wurtzite GaN with 8.33% La on the cation sublattice, (0001) film, in-plane biaxial strain +1%, a single quasi-random Ga44La4N48 configuration
functional: DFT-LDA
remark: not checked against measurements
lattice constant a: 3.255 Å
unit-cell dimension along the c axis: 5.175 Å

cubic zinc-blende AlN with 8.33% of the cations substituted by Zn and 8.33% by Si, stress-free, Al40Zn4Si4N48 SQS supercell, one configuration
functional: r2SCAN meta-GGA
remark: not checked against measurements
lattice constant a: 4.369 Å